First-principles data

Formula  Space group  Case  Theory  Result
Ba2NiH5  I4mm  -  DFT-r2SCAN  largest atomic moment 0.73 μB; magnetisation 0.00 T; lead of parallel spins over the best other order -43 meV per magnetic atom
Li2Co5GeB2  P4/mbm  double counting: fixed, bands: r2scan, kelvin: 600  r²SCAN+DMFT at 600 K with a fixed double counting  magnetic ions' share of the states at the poorer edge of the gap by DMFT, taken as 0 if there is no gap or a wide band sets it 0.00 %
RbHgSb  P63/mmc  type: half-Heusler  a second structure type  change of volume to the half-Heusler form -8.1 %; calculated change of the functional's gap to the half-Heusler form 0.00 eV
MgCrVO4  Imma  -  DFT-HSE06  volume 10.5 Å³/atom